Simulation summary

* gaseous GaMe(OiPr), name: isopropoxo(methyl)gallium: G0W0@ωB97X-D3(BJ)//ωB97X-D3(BJ) (remark: not checked against measurements) binding energy of occupied level 7 (counted from the highest, with levels of like energy grouped) 12.7 eV, binding energy of occupied level 8 (counted from the highest, with levels of like energy grouped) 13.9 eV, binding energy of occupied level 9 (counted from the highest, with levels of like energy grouped) 14.0 eV, binding energy of occupied level 10 (counted from the highest, with levels of like energy grouped) 14.1 eV, binding energy of occupied level 11 (counted from the highest, with levels of like energy grouped) 14.1 eV, binding energy of occupied level 12 (counted from the highest, with levels of like energy grouped) 14.7 eV
* gaseous InCpMe, name: (cyclopentadienyl)(methyl)indium: G0W0@ωB97X-D3(BJ)//ωB97X-D3(BJ) (remark: not checked against measurements) binding energy of occupied level 7 (counted from the highest, with levels of like energy grouped) 13.4 eV, binding energy of occupied level 8 (counted from the highest, with levels of like energy grouped) 13.9 eV, binding energy of occupied level 9 (counted from the highest, with levels of like energy grouped) 13.9 eV, binding energy of occupied level 10 (counted from the highest, with levels of like energy grouped) 17.2 eV, binding energy of occupied level 11 (counted from the highest, with levels of like energy grouped) 17.7 eV, binding energy of occupied level 12 (counted from the highest, with levels of like energy grouped) 21.3 eV
* gaseous AlBr2, name: aluminium dibromide: G0W0@ωB97X-D3(BJ)//ωB97X-D3(BJ) (remark: not checked against measurements) binding energy of occupied level 7 (counted from the highest, with levels of like energy grouped) 12.7 eV, binding energy of occupied level 8 (counted from the highest, with levels of like energy grouped) 14.2 eV, binding energy of occupied level 9 (counted from the highest, with levels of like energy grouped) 14.7 eV, binding energy of occupied level 10 (counted from the highest, with levels of like energy grouped) 24.2 eV
* gaseous IrOI2, name: diiodooxoiridium: G0W0@ωB97X-D3(BJ)//ωB97X-D3(BJ) (remark: not checked against measurements) binding energy of occupied level 7 (counted from the highest, with levels of like energy grouped) 10.6 eV, binding energy of occupied level 8 (counted from the highest, with levels of like energy grouped) 11.0 eV, binding energy of occupied level 9 (counted from the highest, with levels of like energy grouped) 11.1 eV, binding energy of occupied level 10 (counted from the highest, with levels of like energy grouped) 11.6 eV, binding energy of occupied level 11 (counted from the highest, with levels of like energy grouped) 11.7 eV, binding energy of occupied level 12 (counted from the highest, with levels of like energy grouped) 11.9 eV
* gaseous GeBr2I, name: dibromoiodogermyl radical: G0W0@ωB97X-D3(BJ)//ωB97X-D3(BJ) (remark: not checked against measurements) binding energy of occupied level 7 (counted from the highest, with levels of like energy grouped) 11.8 eV, binding energy of occupied level 8 (counted from the highest, with levels of like energy grouped) 12.2 eV, binding energy of occupied level 9 (counted from the highest, with levels of like energy grouped) 12.6 eV, binding energy of occupied level 10 (counted from the highest, with levels of like energy grouped) 12.8 eV, binding energy of occupied level 11 (counted from the highest, with levels of like energy grouped) 12.9 eV, binding energy of occupied level 12 (counted from the highest, with levels of like energy grouped) 13.2 eV
* gaseous Zr(NMe2)2, name: bis(dimethylamido)zirconium: G0W0@ωB97X-D3(BJ)//ωB97X-D3(BJ) (remark: not checked against measurements; a ground state's spin is unsure; spin-contaminated) binding energy of occupied level 7 (counted from the highest, with levels of like energy grouped) 15.1 eV, binding energy of occupied level 8 (counted from the highest, with levels of like energy grouped) 15.4 eV, binding energy of occupied level 9 (counted from the highest, with levels of like energy grouped) 15.4 eV, binding energy of occupied level 10 (counted from the highest, with levels of like energy grouped) 15.9 eV, binding energy of occupied level 11 (counted from the highest, with levels of like energy grouped) 19.8 eV, binding energy of occupied level 12 (counted from the highest, with levels of like energy grouped) 22.9 eV
* gaseous TaCl3(NMe2), name: trichloro(dimethylamido)tantalum: G0W0@ωB97X-D3(BJ)//ωB97X-D3(BJ) (remark: not checked against measurements) binding energy of occupied level 7 (counted from the highest, with levels of like energy grouped) 12.4 eV, binding energy of occupied level 8 (counted from the highest, with levels of like energy grouped) 12.7 eV, binding energy of occupied level 9 (counted from the highest, with levels of like energy grouped) 12.9 eV, binding energy of occupied level 10 (counted from the highest, with levels of like energy grouped) 13.0 eV, binding energy of occupied level 11 (counted from the highest, with levels of like energy grouped) 13.1 eV, binding energy of occupied level 12 (counted from the highest, with levels of like energy grouped) 13.6 eV
* gaseous Si(CH2Ph)F3, name: (benzyl)trifluorosilane: G0W0@ωB97X-D3(BJ)//ωB97X-D3(BJ) binding energy of occupied level 7 (counted from the highest, with levels of like energy grouped) 14.6 eV, binding energy of occupied level 8 (counted from the highest, with levels of like energy grouped) 14.7 eV, binding energy of occupied level 9 (counted from the highest, with levels of like energy grouped) 15.4 eV, binding energy of occupied level 10 (counted from the highest, with levels of like energy grouped) 15.8 eV, binding energy of occupied level 11 (counted from the highest, with levels of like energy grouped) 16.1 eV, binding energy of occupied level 12 (counted from the highest, with levels of like energy grouped) 16.3 eV
* gaseous Si(SiMe3)F2, name: difluoro(trimethylsilyl)silicon: G0W0@ωB97X-D3(BJ)//ωB97X-D3(BJ) (remark: not checked against measurements) binding energy of occupied level 7 (counted from the highest, with levels of like energy grouped) 14.3 eV, binding energy of occupied level 8 (counted from the highest, with levels of like energy grouped) 14.8 eV, binding energy of occupied level 9 (counted from the highest, with levels of like energy grouped) 14.8 eV, binding energy of occupied level 10 (counted from the highest, with levels of like energy grouped) 14.8 eV, binding energy of occupied level 11 (counted from the highest, with levels of like energy grouped) 14.9 eV, binding energy of occupied level 12 (counted from the highest, with levels of like energy grouped) 15.0 eV
* gaseous SeMe(OSiMe3), name: methyl(trimethylsiloxo)selenium: G0W0@ωB97X-D3(BJ)//ωB97X-D3(BJ) binding energy of occupied level 7 (counted from the highest, with levels of like energy grouped) 13.5 eV, binding energy of occupied level 8 (counted from the highest, with levels of like energy grouped) 14.0 eV, binding energy of occupied level 9 (counted from the highest, with levels of like energy grouped) 14.4 eV, binding energy of occupied level 10 (counted from the highest, with levels of like energy grouped) 14.5 eV, binding energy of occupied level 11 (counted from the highest, with levels of like energy grouped) 15.0 eV, binding energy of occupied level 12 (counted from the highest, with levels of like energy grouped) 16.2 eV
* gaseous Ni(CO)2(thf), name: dicarbonyl(tetrahydrofuran)nickel: G0W0@ωB97X-D3(BJ)//ωB97X-D3(BJ) (remark: not checked against measurements) binding energy of occupied level 7 (counted from the highest, with levels of like energy grouped) 13.0 eV, binding energy of occupied level 8 (counted from the highest, with levels of like energy grouped) 13.4 eV, binding energy of occupied level 9 (counted from the highest, with levels of like energy grouped) 13.6 eV, binding energy of occupied level 10 (counted from the highest, with levels of like energy grouped) 13.9 eV, binding energy of occupied level 11 (counted from the highest, with levels of like energy grouped) 14.9 eV, binding energy of occupied level 12 (counted from the highest, with levels of like energy grouped) 15.0 eV
* gaseous Au(PH3), name: (phosphine)gold: G0W0@ωB97X-D3(BJ)//ωB97X-D3(BJ) (remark: not checked against measurements) binding energy of occupied level 7 (counted from the highest, with levels of like energy grouped) 13.8 eV, binding energy of occupied level 8 (counted from the highest, with levels of like energy grouped) 14.9 eV, binding energy of occupied level 9 (counted from the highest, with levels of like energy grouped) 22.1 eV